gaseous Mo(CH3O)(OH)Br2 was studied in ωB97M-V//ωB97X-D3(BJ), where its ground-state spin multiplicity (2S+1) equals 3.